Simulation summary

* clean Mo(110), reaction Ru(dmpd)2 → C14H21Ru* + H* (by C-H scission; Ru(dmpd)2 = bis(2,4-dimethylpentadienyl)ruthenium), in-plane cell area 1.12 nm², pressure of the gas 10 Pa: transition-state theory on r2SCAN+rVV10 (remark: this method missed its lab check on sticking probabilities; the adsorbed molecule has a nearly broken bond) Arrhenius activation energy of the reaction from the adsorbed state (250 °C) 0.20 eV, log10 of the prefactor of the reaction from the adsorbed state in s⁻¹ (250 °C) 13.3, log10 of the rate constant of the reaction from the adsorbed state in s⁻¹ (250 °C) 11.3
* clean Cu(111), reaction Ru(tmm)(CO)3 → Ru(tmm)(CO)2* + CO* (Ru(tmm)(CO)3 = tricarbonyl(trimethylenemethane)ruthenium) at a full inhibitor layer of benzotriazole (bound by benzotriazole → C6H4N3* + ½ H2; 4.7 per nm²), in-plane cell area 1.48 nm², pressure of the gas 10 Pa: transition-state theory on rev-vdW-DF2//r2SCAN+rVV10 (remark: not checked against measurements; a surface atom is drawn up, over an unknown barrier; from a constrained structure, not a true saddle; with estimated vibrations) Arrhenius activation energy of the reaction from the adsorbed state (250 °C) 2.88 eV, log10 of the rate constant of the reaction from the adsorbed state in s⁻¹ (250 °C) -14.7, log10 of the reaction probability per collision (250 °C) -29.9
* clean W(110), reaction HfCp(NMe2)3 → C11H22HfN3* + H* (by C-H scission; HfCp(NMe2)3 = (cyclopentadienyl)tris(dimethylamido)hafnium) at a full inhibitor layer of ethanol (bound by EtOH → C2H5O* + ½ H2; 6.7 per nm²), in-plane cell area 1.48 nm², pressure of the gas 10 Pa: transition-state theory on optB88-vdW//r2SCAN+rVV10 (remark: not checked against measurements; an unconfirmed saddle; with estimated vibrations) Arrhenius activation energy of the reaction from the adsorbed state (250 °C) 2.34 eV, log10 of the rate constant of the reaction from the adsorbed state in s⁻¹ (250 °C) -14.3, log10 of the reaction probability per collision (250 °C) -25.2
* a-Si3N4 with 4.3 NH2/nm² and 4.3 NH/nm², reaction [CH3O3S]* + Mo(CO)6 → [CH3O3S]Mo(CO)5* + CO at a full inhibitor layer of methanesulfonic acid (bound by MeSO3H + NH2* → CH3SO3* + NH3; 3.4 per nm²), in-plane cell area 1.16 nm², pressure of the gas 10 Pa: transition-state theory on ωB97M-V//r2SCAN+rVV10 (remark: not checked against measurements; its edge-sharing tetrahedra may be unusually reactive; one patch of a glass that a learned potential made; the slab has a lower form; with estimated vibrations) Arrhenius activation energy of the reaction from the adsorbed state (250 °C) 1.29 eV, log10 of the rate constant of the reaction from the adsorbed state in s⁻¹ (250 °C) 0.5, log10 of the reverse rate constant in s⁻¹ (250 °C) 10.2, log10 of the reaction probability per collision (250 °C) -9.9
* a-SiO2 with an OH site density of 4.1 sites/nm², reaction O-H* + HfCl4 → O-HfCl3* + HCl at a full inhibitor layer of 1,2,4-triazole (bound by triazole + OH* → C2H2N3* + H2O; 3.4 per nm²), less one molecule per cell,, in-plane cell area 1.45 nm², pressure of the gas 10 Pa: transition-state theory on HSE06-D3(BJ)//r2SCAN+rVV10 (remark: not checked against measurements; one patch of a glass that a learned potential made; the slab has a lower form; with estimated vibrations) Arrhenius activation energy of the reaction from the adsorbed state (250 °C) 0.76 eV, log10 of the rate constant of the reaction from the adsorbed state in s⁻¹ (250 °C) 5.8, log10 of the reverse rate constant in s⁻¹ (250 °C) 5.9, Arrhenius activation energy of desorption of the gaseous product (250 °C) 0.39 eV, log10 of the rate constant of desorption of the gaseous product in s⁻¹ (250 °C) 11.9, log10 of the reaction probability per collision (250 °C) 0.0
* a-Al2O3 with an OH site density of 7.2 sites/nm², reaction O-H* + Hf(NMe2)4 → O-Hf(NMe2)3* + HNMe2 (Hf(NMe2)4 = tetrakis(dimethylamido)hafnium) at a full inhibitor layer of acetylacetone (enol) (bound by Hacac + OH* → C5H7O2* + H2O; 3.6 per nm²), in-plane cell area 1.11 nm², pressure of the gas 10 Pa: transition-state theory on ωB97M-V//r2SCAN+rVV10 (remark: not checked against measurements; from a constrained structure, not a true saddle; one patch of a glass that a learned potential made; the slab has a lower form; with estimated vibrations) Arrhenius activation energy of the reaction from the adsorbed state (250 °C) 1.44 eV, log10 of the rate constant of the reaction from the adsorbed state in s⁻¹ (250 °C) -0.7, log10 of the reaction probability per collision (250 °C) -15.9
* TiN(100) (clean surface), reaction MoO2Cl2 → MoO2Cl* + Cl* at a full inhibitor layer of acetylacetone (enol) (bound by Hacac → C5H7O2* + ½ H2; 3.4 per nm²), in-plane cell area 1.78 nm², pressure of the gas 10 Pa: transition-state theory on rev-vdW-DF2//r2SCAN+rVV10 (remark: not checked against measurements; the adsorbed precursor is ionized, so this holds only at about one per cell; with estimated vibrations) Arrhenius activation energy of the reaction from the adsorbed state (400 °C) 1.45 eV, log10 of the rate constant of the reaction from the adsorbed state in s⁻¹ (400 °C) -0.3, log10 of the forward rate per site in s⁻¹, ignoring the reverse reaction (400 °C) -7.1
* clean Ru(0001), reaction [C6H17N2Si]* + Ru(PhEt)(Et-chd) → [C6H17N2Si]Ru(PhEt)* + Et-chd (Ru(PhEt)(Et-chd) = (1-ethyl-1,4-cyclohexadiene)(ethylbenzene)ruthenium) at a full inhibitor layer of bis(dimethylamino)dimethylsilane (bound by SiMe2(NMe2)2 → SiC6H17N2* + ½ H2; 1.9 per nm²), in-plane cell area 1.57 nm², pressure of the gas 10 Pa: transition-state theory on r2SCAN+rVV10 (remark: not checked against measurements; from a constrained structure, not a true saddle; with estimated vibrations) Arrhenius activation energy of the reaction from the adsorbed state (250 °C) 2.80 eV, log10 of the prefactor of the reaction from the adsorbed state in s⁻¹ (250 °C) 15.0, log10 of the rate constant of the reaction from the adsorbed state in s⁻¹ (250 °C) -12.0, log10 of the reverse rate constant in s⁻¹ (250 °C) 2.2, log10 of the reaction probability per collision (250 °C) -24.7